DFT results

compound & system & method & remark & result \\
\hline
Ru(0001), with a quarter layer of O in hcp hollows (2×2) & F atom (bonded to S, and to Ru of the surface; one of 2 alike) of intact adsorbed SF4, coverage 0.99 per nm² & RPBE ΔSCF on r2SCAN+rVV10 geometries & its lab check passed, but had no case like this; at best metastable, as a reacted form is lower; a bond of the surface opens & BE(F 1s) relative to the Fermi edge with single-line experimental calibration 683.83 eV \\
bare Cu(111) surface & F atom (bonded to Nb; F-Nb 1.89 Å; one of 4 alike) of intact adsorbed NbF5, 1.14 nm⁻² coverage & PBEsol ΔSCF on r2SCAN+rVV10 geometries & its lab check passed, but had no case like this & BE(F 1s) relative to the Fermi edge with single-line experimental calibration 684.60 eV \\
aminated (001) surface of monoclinic HfO$_2$ with 3.8 bridging NH$_2$ and 3.8 bridging OH groups per nm² & F atom (bonded to C; one of 6 alike) of intact adsorbed hexafluoroacetylacetone (enol), 0.95 nm⁻² coverage & HSE06 ΔSCF on r2SCAN+rVV10 geometries & its lab check passed, but had no case like this; the surface is metastable, as it has a lower form; at best metastable, as a reacted form is lower; a bond of the surface opens & F 1s BE (vs. E$_{vac}$ of the adsorbate-free surface, one-point calibration to experiment) 692.65 eV \\
clean C54 TiSi$_2$(001) surface & F atom (bonded to Si and Ti of the surface) of reacted SF4 (split into S (on Si and Ti), 3 × F (on Ti) and F (on Si and Ti)), 0.64 nm⁻² coverage & RPBE ΔSCF on r2SCAN+rVV10 geometries & its lab check passed, but had no case like this; the thin slab distorts; the surface is metastable, as it has a lower form; other products may be lower & BE(F 1s) relative to the Fermi edge with single-line experimental calibration 685.06 eV \\
bare Rh(111) surface & F atom (in F4W; bonded to W; one of 4 alike) of the adsorbed product of the step WF5* → WF4* + F* (earlier: WF6 dissociates at its bond to F), 1.01 nm⁻² coverage & r2SCAN ΔSCF on r2SCAN+rVV10 geometries & its lab check passed, but had no case like this; the product may have lower forms & BE(F 1s) relative to the Fermi edge with single-line experimental calibration 684.55 eV \\
β-Si3N4(0001) with 6.0 F and 6.0 NH per nm² & surface F atom (bonded to Si, and to Al of the adsorbate; 0.1 Å above the adsorbate-free surface's top heavy atom) beside reacted AlEt3 (split into C4H10AlF (with F from the slab, on F) and C2H5 (on Si)), coverage 0.67 per nm² & PBEsol ΔSCF on r2SCAN+rVV10 geometries & its lab check passed, but had no case like this; other products may be lower & F 1s BE (vs. E$_{vac}$ of the adsorbate-free surface, one-point calibration to experiment) 692.68 eV \\
α-quartz SiO2(0001) with 9.7 geminal silanols per nm² & F atom (bonded to Si; one of 2 alike) of intact adsorbed SiF2, coverage 0.70 per nm² & PBEsol ΔSCF on r2SCAN+rVV10 geometries & its lab check passed, but had no case like this & F 1s BE (vs. E$_{vac}$ of the adsorbate-free surface, one-point calibration to experiment) 691.23 eV \\
bare bixbyite In2O3(111) & F atom (bonded to In of the surface) of reacted ClF3 (split into ClF2 (on In and O) and F (on In)), coverage 0.56 per nm² & HSE06 ΔSCF on r2SCAN+rVV10 geometries & its lab check passed, but had no case like this; other products may be lower & F 1s BE (vs. E$_{vac}$ of the adsorbate-free surface, one-point calibration to experiment) 688.82 eV \\
silicon (100) surface in the 2×1 reconstruction with one fluorine atom bonded to each dimer atom & surface F atom (bonded to Si, and to Al of the adsorbate; 0.1 Å above the adsorbate-free surface's top heavy atom) beside intact adsorbed AlMe2Cl, 0.85 nm⁻² coverage & PBEsol ΔSCF on r2SCAN+rVV10 geometries & its lab check passed, but had no case like this; at best metastable, as a reacted form is lower & F 1s BE (vs. E$_{vac}$ of the adsorbate-free surface, one-point calibration to experiment) 692.89 eV \\
clean (110)-oriented GaAs surface & F atom (bonded to C; 2.3 Å above the adsorbate-free surface's top heavy atom; one of 3 alike) of intact adsorbed hexafluoroacetylacetone (enol), 0.74 nm⁻² coverage & HSE06 ΔSCF on r2SCAN+rVV10 geometries & its lab check passed, but had no case like this & F 1s BE (vs. E$_{vac}$ of the adsorbate-free surface, one-point calibration to experiment) 692.65 eV \\
clean (110)-oriented InP surface & F atom (bonded to In of the surface) of the adsorbed product of the step WF6 → WF5* + F*, 0.68 nm⁻² coverage & HSE06 ΔSCF on r2SCAN+rVV10 geometries & its lab check passed, but had no case like this; the product may have lower forms & F 1s BE (vs. E$_{vac}$ of the adsorbate-free surface, one-point calibration to experiment) 687.32 eV \\
clean (100)-oriented MgO surface & F atom (bonded to Mo, and to Mg of the surface; one of 4 alike) of intact adsorbed MoF6, 0.71 nm⁻² coverage & r2SCAN ΔSCF on r2SCAN+rVV10 geometries & its lab check passed, but had no case like this; a bond of the surface opens; less sure, as electrons probably drifted into a level that the hole pulls down & F 1s BE (vs. E$_{vac}$ of the adsorbate-free surface, one-point calibration to experiment) 689.93 eV \\
clean (110)-oriented In$_{0.5}$Ga$_{0.5}$As surface & F atom (bonded to As of the surface) of reacted SF6 (split into F3S (with no bond to the surface), F (on In), F (on As) and F (on Ga)), 0.69 nm⁻² coverage & PBEsol ΔSCF on r2SCAN+rVV10 geometries & its lab check passed, but had no case like this; the alloy is an ordered stand-in; other products may be lower & F 1s BE (vs. E$_{vac}$ of the adsorbate-free surface, one-point calibration to experiment) 689.22 eV \\
a-Al$_2$O$_3$ (7.2 F/nm²) & surface F atom (bonded to Al; accepting an H bond from O; 0.3 Å above the adsorbate-free surface's top heavy atom) beside intact adsorbed H2O2, 0.90 nm⁻² coverage & PBEsol ΔSCF on r2SCAN+rVV10 geometries & its lab check passed, but had no case like this; one small patch, and a learned potential made the glass; the surface is metastable, as it has a lower form; a bond of the surface opens & F 1s BE (vs. E$_{vac}$ of the adsorbate-free surface, one-point calibration to experiment) 691.77 eV \\
bare cubic TaN(100), distorted & F atom (bonded to B, and to Ta of the surface; one of 2 alike) of intact adsorbed BF3, coverage 0.65 per nm² & RPBE ΔSCF on r2SCAN+rVV10 geometries & its lab check passed, but had no case like this; the thin slab distorts; the surface is metastable, as it has a lower form; the slab is probably too thin, so it may be 0.4 eV off & BE(F 1s) relative to the Fermi edge with single-line experimental calibration 686.91 eV \\
SiO$_2$/Si(001) & added F atom (bonded to 1 Si at 1.61 Å; 0.6 Å into the amorphous SiO2 from the interface) at a Si dangling bond (backed by three Si, a model of the Pb1 centre) with added F (charge 0; at the interface) in a stack & r2SCAN ΔSCF on HSE06 geometries & atoms' shifts narrowly missed their lab check; one small model of the interface & F 1s BE (vs. Si VBM, calibrated to one measured peak) 685.32 eV \\
GaN(10-10), with one F on each top Ga and one H on each top N & surface F atom (bonded to Hf of the adsorbate; accepting an H bond from N; 0.8 Å above the adsorbate-free surface's top heavy atom) beside reacted HfCl4 (turned into Cl4FHf (with F from the slab, on F and Ga)), coverage 1.01 per nm² & r2SCAN ΔSCF on r2SCAN+rVV10 geometries & its lab check passed, but had no case like this; other products may be lower & F 1s BE (vs. E$_{vac}$ of the adsorbate-free surface, one-point calibration to experiment) 690.44 eV \\
beta-Ga$_2$O$_3$ (010) (clean surface) & F atom (bonded to C; F-C 1.33 Å; one of 3 alike) of intact adsorbed hexafluoroacetylacetone (enol), 0.73 nm⁻² coverage & HSE06 ΔSCF on r2SCAN+rVV10 geometries & its lab check passed, but had no case like this; the surface is metastable, as it has a lower form; at best metastable, as a reacted form is lower; a bond of the surface opens & F 1s BE (vs. E$_{vac}$ of the adsorbate-free surface, one-point calibration to experiment) 693.81 eV \\
GeO$_2$/Ge(001) & added F atom (bonded to 1 Ge at 1.73 Å; 0.7 Å into the amorphous GeO2 from the interface) at a Ge dangling bond (backed by two Ge and one O) with added F (charge 0; 0.1 Å into the Ge from the interface) in a stack & PBEsol ΔSCF on HSE06 geometries & atoms' shifts narrowly missed their lab check; one small model of the interface & F 1s BE (vs. Ge VBM, calibrated to one measured peak) 684.31 eV \\
Si0.5Ge0.5(100), with OH on each dimer's Si and H on its Ge, on alternate sides of the row & F atom (bonded to Si of the surface; F-surface Si 1.63 Å) of reacted SF6 (split into F4S (with no bond to the surface) and 2 × F (on Si)), coverage 0.82 per nm² & HSE06 ΔSCF on r2SCAN+rVV10 geometries & its lab check passed, but had no case like this; one random arrangement of the alloy; other products may be lower & F 1s BE (vs. E$_{vac}$ of the adsorbate-free surface, one-point calibration to experiment) 690.10 eV \\
germanium (100) surface in the 2×1 reconstruction with one hydrogen atom bonded to each dimer atom & F atom (in HF, which has no bond to the surface; bonded to H; donating an H bond to F) of reacted F2 (split into HF (with H from the slab, with no bond to the surface) and F (on Ge)), 0.78 nm⁻² coverage & HSE06 ΔSCF on r2SCAN+rVV10 geometries & other products may be lower & F 1s BE (vs. E$_{vac}$ of the adsorbate-free surface, one-point calibration to experiment) 690.59 eV \\
hydroxylated bixbyite Y$_2$O$_3$(111) surface with 3.1 bridging OH groups per nm² & F atom (in C2F3O2; bonded to C, and to Y of the surface) of the adsorbed product of the step OH* + CF3COOH → O2CCF3* + H2O, 0.52 nm⁻² coverage & PBEsol ΔSCF on r2SCAN+rVV10 geometries & its lab check passed, but had no case like this; the product may have lower forms & F 1s BE (vs. E$_{vac}$ of the adsorbate-free surface, one-point calibration to experiment) 692.86 eV \\
clean NiSi(010) slab (Miller indices referred to the Pnma cell with b shortest) & F atom (in F4Ta; bonded to Ta; one of 3 alike) of reacted TaF5 (split into F4Ta (on Si) and F (on Si)), 0.89 nm⁻² coverage & r2SCAN ΔSCF on r2SCAN+rVV10 geometries & its lab check passed, but had no case like this; the thin slab distorts; the surface is metastable, as it has a lower form; other products may be lower & BE(F 1s) relative to the Fermi edge with single-line experimental calibration 685.18 eV \\
AlN(10-10) fully covered with Al-OH and N-H groups (one OH per top Al, one H per top N) & F atom (in F6W; bonded to W, and to Al of the surface; one of 2 alike) of reacted WF6 (turned into F6OW (with O from the slab, on Al)), 1.08 nm⁻² coverage & r2SCAN ΔSCF on r2SCAN+rVV10 geometries & its lab check passed, but had no case like this; the surface is metastable, as it has a lower form; other products may be lower & F 1s BE (vs. E$_{vac}$ of the adsorbate-free surface, one-point calibration to experiment) 690.54 eV \\